{"compound": "HfSr2GeO6", "space_group": "Fm-3m", "method": "DFT (PBE)", "electron band mass [m0]": 0.38}
{"compound": "ZnSiN2", "space_group": "P2_1/c", "system": "under biaxial strain of -1.5% in the (001) plane", "method": "PBE+U", "electron band mass [m0]": 0.33}
{"compound": "ordered CuIn0.75Al0.25O2", "space_group": "C2/m", "system": "under biaxial strain of -1.5% in the (001) plane", "method": "vdW-DF-cx", "electron band mass [m0]": 0.50}
{"compound": "4H-Si", "space_group": "P63/mmc", "method": "rSCAN", "electron band mass [m0]": 0.30, "observed": "Si (phase not stated): electron mass 0.19 m_e (lowest value of the anisotropic mass)"}
{"compound": "ZrO2", "space_group": "Pca21", "method": "r2SCAN+rVV10", "remark": "doubtful", "electron band mass [m0]": 1.31}
{"compound": "HgPNI2", "space_group": "Amm2", "method": "DFT-LDA", "remark": "doubtful: the k-points may have missed a band edge, or a crossing of bands", "electron band mass [m0]": 0.80}
{"compound": "Al2YTiO6", "space_group": "Imm2", "method": "DFT (PBE)", "remark": "doubtful", "electron band mass [m0]": 1.62}
{"compound": "InB2AlP4", "space_group": "Amm2", "system": "+2% uniaxial strain along [001], other dimensions held", "method": "DFT (PBE)", "electron band mass [m0]": 0.52}
{"compound": "AlGa4InN6", "space_group": "P3m1", "method": "DFT (PBE)", "electron band mass [m0]": 0.15}
{"compound": "SnBaO3", "space_group": "I4/m", "system": "same cell size and shape as BaTiO3", "method": "r2SCAN meta-GGA", "electron band mass [m0]": 0.37, "observed": "SnBaO3 (Pm-3m): electron mass 0.4 m_e (film, 298 K, La-doped, epitaxial on (001) SrTiO3, from thermopower vs carrier density)"}
{"compound": "ordered ZnZr0.5Ti0.5O3", "space_group": "C2/m", "system": "under biaxial strain of +2% in the (001) plane", "method": "DFT (PBEsol)", "electron band mass [m0]": 1.16}
{"compound": "HgCuKI4", "space_group": "P222", "method": "optB88-vdW+U", "electron band mass [m0]": 0.36}
{"compound": "ScB5N6", "space_group": "R32", "method": "PBE+D3(BJ)", "electron band mass [m0]": 0.69}
{"compound": "ordered GaP0.5As0.5", "space_group": "P3m1", "system": "applied [11-20]–[1-100] shear of +3%", "method": "DFT (PBEsol)", "electron band mass [m0]": 0.15}
{"compound": "BaNa2S2", "space_group": "P-3m1", "method": "DFT (PBE)", "electron band mass [m0]": 0.29}
{"compound": "ordered W0.5Mo0.5S1.5Se0.5", "system": "two-dimensional structure, -0.8% in-plane uniaxial strain perpendicular to the shortest lattice vector", "method": "GFN1-xTB (tight binding)", "electron band mass [m0]": 0.55}
{"compound": "VGaHg4O8", "space_group": "F222", "method": "PBE+D3(BJ)", "remark": "doubtful: the differences between the cells may be largely numerical noise or rounding", "electron band mass [m0]": 0.42}
{"compound": "TiSnPb2O6", "space_group": "R3m", "method": "r2SCAN+rVV10", "electron band mass [m0]": 0.99}
{"compound": "Ta2Sc5LuO14", "space_group": "C2", "system": "under biaxial strain of +2.4% in the (001) plane", "method": "DFT (PBEsol)", "electron band mass [m0]": 1.54}
{"compound": "cubic TiBaO3", "space_group": "Pm-3m", "method": "DFT (PBEsol)", "electron band mass [m0]": 0.56, "observed": "TiBaO3 (phase not stated): electron mass 10 m_e (smallest effective mass, slightly oxygen-deficient)"}
{"compound": "PbSrAsBr", "space_group": "Pmm2", "method": "PBEsol+D3(BJ)", "remark": "doubtful: the gap is so narrow that the bands may be inverted", "electron band mass [m0]": 0.75}
{"compound": "ordered In0.5Ga0.5S", "space_group": "P-6m2", "method": "r2SCAN+D3(BJ)", "electron band mass [m0]": 0.19}
{"compound": "WCu2S2Se2", "system": "two-dimensional structure, biaxial in-plane strain ε = -0.8%", "method": "GLLB-SC", "electron band mass [m0]": 1.15}
{"compound": "ordered YTa0.5Nb0.5O4", "space_group": "P2", "system": "[010] axis strained uniaxially by -3%", "method": "DFT (PBE)", "electron band mass [m0]": 3.84}
{"compound": "ordered CdS0.5Se0.5", "space_group": "I2_12_12_1", "method": "DFT-LDA", "electron band mass [m0]": 0.05}
{"compound": "AlGaInP3", "space_group": "Imm2", "method": "DFT (PBEsol)", "electron band mass [m0]": 0.12}
{"compound": "AlCuCl2Br2", "space_group": "Cm", "system": "[010] axis strained uniaxially by +1%", "method": "PBE+D3(BJ)", "electron band mass [m0]": 0.40}
{"compound": "ordered Ga1.5Al0.5O3", "space_group": "R3", "method": "r2SCAN meta-GGA", "electron band mass [m0]": 0.30}
{"compound": "Hf2PbBaO6", "space_group": "P4/mmm", "system": "under biaxial strain of -3% in the (001) plane", "method": "DFT (PBE)", "electron band mass [m0]": 0.68}
{"compound": "TiO2", "space_group": "P4_2/nmc", "method": "optB88-vdW", "electron band mass [m0]": 0.75, "observed": "TiO2 (anatase, I41/amd): electron mass 1 m_e (approximate)"}
{"compound": "SiMoN2F4", "space_group": "Amm2", "system": "same cell size and shape as GeMoN2F4", "method": "GLLB-SC", "remark": "doubtful", "electron band mass [m0]": 3.07}
{"compound": "Na3SbSeS3", "space_group": "R3m", "method": "PBE+D3", "remark": "doubtful", "electron band mass [m0]": 0.78}